Relaxed structures from a DFT study of these cases:
- H2 adsorbed on TiN(111), with a full layer of O in the places of the next N, and H on one O in three, carrying the product of O-H* + Ru(EtCp)2 → O-Ru(EtCp)* + EtCpH
- the reaction Ru(EtCp)* + H2 → RuH(EtCp)* + H* (with that H on an atom that held the fragment) on TiN(111), with a full layer of O in the places of the next N, and H on one O in three, carrying the product of O-H* + Ru(EtCp)2 → O-Ru(EtCp)* + EtCpH
- the reaction Ru(EtCp)* + H2 → RuH* + EtCpH on TiN(111), with a full layer of O in the places of the next N, and H on one O in three, carrying the product of O-H* + Ru(EtCp)2 → O-Ru(EtCp)* + EtCpH

They can include metastable forms and reference structures, such as a clean host or a free molecule. Learned potentials proposed many of the starting structures, and made any amorphous part.

A slab (H4N36O24RuTi48, net moment 1.1 μB), relaxed in r2SCAN+rVV10 with the first 48 atoms held:
113
Lattice="10.3475 0 0 -5.1737 8.9612 0 0 0 30" pbc="T T F"
O 1.725 0 6
O 6.898 0 6
O -0.862 1.494 6
O 4.312 1.494 6
O 1.725 2.987 6
O 6.898 2.987 6
O -0.862 4.481 6
O 4.312 4.481 6
O -3.449 5.974 6
O 1.725 5.974 6
O -0.862 7.468 6
O 4.312 7.468 6
Ti 3.449 0 6.95
Ti 8.623 0 6.95
Ti 0.862 1.494 6.95
Ti 6.036 1.494 6.95
Ti -1.725 2.987 6.95
Ti 3.449 2.987 6.95
Ti 0.862 4.481 6.95
Ti 6.036 4.481 6.95
Ti -1.725 5.974 6.95
Ti 3.449 5.974 6.95
Ti -4.312 7.468 6.95
Ti 0.862 7.468 6.95
N 0 0 8.17
N 5.174 0 8.17
N 2.587 1.494 8.17
N 7.761 1.494 8.17
N 0 2.987 8.17
N 5.174 2.987 8.17
N -2.587 4.481 8.17
N 2.587 4.481 8.17
N 0 5.974 8.17
N 5.174 5.974 8.17
N -2.587 7.468 8.17
N 2.587 7.468 8.17
Ti 1.725 0 9.389
Ti 6.898 0 9.389
Ti -0.862 1.494 9.389
Ti 4.312 1.494 9.389
Ti 1.725 2.987 9.389
Ti 6.898 2.987 9.389
Ti -0.862 4.481 9.389
Ti 4.312 4.481 9.389
Ti -3.449 5.974 9.389
Ti 1.725 5.974 9.389
Ti -0.862 7.468 9.389
Ti 4.312 7.468 9.389
N 0.864 1.49 10.607
N 6.033 1.497 10.614
N -1.718 2.986 10.608
N 3.457 2.987 10.607
N 0.86 4.477 10.614
N 6.038 4.485 10.607
N -1.724 5.974 10.615
N 3.444 5.978 10.612
N -4.308 7.467 10.61
N 0.861 7.467 10.62
N -1.723 8.96 10.615
N 3.442 8.957 10.611
Ti 5.178 0.004 11.839
Ti 2.583 1.517 11.823
Ti 7.762 1.498 11.829
Ti 0.011 2.969 11.833
Ti 5.184 3.005 11.834
Ti 2.59 4.475 11.828
Ti 7.759 4.455 11.823
Ti 0.003 5.97 11.84
Ti 5.163 5.977 11.819
Ti -2.578 7.468 11.848
Ti 2.592 7.468 11.838
Ti 5.164 8.957 11.819
N -0.855 1.505 13.057
N 4.305 1.489 13.064
N 1.71 2.987 13.056
N 6.884 2.985 13.056
N -0.869 4.483 13.063
N 4.319 4.467 13.057
N -3.44 5.981 13.055
N 1.719 5.999 13.085
N -0.863 7.467 13.081
N 4.32 7.467 13.071
N 1.719 8.934 13.085
N -3.44 8.952 13.055
Ti 8.659 0.071 14.236
Ti 0.906 1.42 14.236
Ti 6.104 1.48 14.231
Ti 3.379 2.973 14.234
Ti 8.554 2.998 14.234
Ti 0.93 4.491 14.231
Ti 6.08 4.551 14.237
Ti 3.485 5.901 14.236
Ti 3.452 0.007 14.315
Ti -1.721 5.963 14.315
Ti 0.764 7.466 14.319
Ti 5.987 7.467 14.306
O 5.176 0.17 15.344
O 2.59 1.493 15.265
O 7.772 1.501 15.257
O -2.584 4.478 15.265
O 2.598 4.47 15.257
O 0.002 5.801 15.344
O 5.172 5.975 15.254
O -2.648 7.466 15.3
O 5.172 8.957 15.254
O 0.003 2.96 15.371
O 5.176 3.011 15.371
O 2.608 7.466 15.368
H -0.001 2.97 16.334
H 5.173 3 16.334
Ru -0.717 7.466 16.313
H 2.554 7.466 16.332
H 0.624 7.466 17.186
